N on O's site near the interface of amorphous HfO2 on amorphous InGaZn4O7, 0.8 Å into the amorphous InGaZn4O7 from interface 2, at a site bonded to 1 Hf + 1 In + 2 Zn | HISS (remark: one site in one model; the glass itself may hold the carrier; includes a wider rearrangement of the stack; not converged with the cell's size; the same calculation in HSE06 missed its lab check) | +4/-1 trap level above the valence band edge of amorphous InGaZn4O7 2.66 eV
substitutional Zn on an Al site near the amorphous Al2O3/amorphous InGaZn4O7 interface, 1.9 Å from interface 2 in a-Al2O3, coordinated by 5 O | HSE06 (remark: one site in one model; a metastable level; involves a charge at which the stack's own anions bond to each other; not converged with the cell's size; this method missed its lab check) | +1/0 trap level above the valence band edge of amorphous InGaZn4O7 1.35 eV | energy from the +1/0 transition level up to the amorphous InGaZn4O7 CBM 1.13 eV | +1/0 trap level above the valence band edge of amorphous Al2O3 1.34 eV | energy from the +1/0 transition level up to the amorphous Al2O3 CBM 4.10 eV